Calculated properties

G0W0@ωB97X-D3(BJ)//ωB97X-D3(BJ) predicts that gaseous TeOCl2 (name: dichlorooxotellurium) (remark: not checked against measurements) has a binding energy of occupied level 8, counted from the highest, with levels of like energy grouped of 15.0 eV, a binding energy of occupied level 9, counted from the highest, with levels of like energy grouped of 20.1 eV, a binding energy of occupied level 10, counted from the highest, with levels of like energy grouped of 25.6 eV, a binding energy of occupied level 11, counted from the highest, with levels of like energy grouped of 26.3 eV and a binding energy of occupied level 12, counted from the highest, with levels of like energy grouped of 29.5 eV.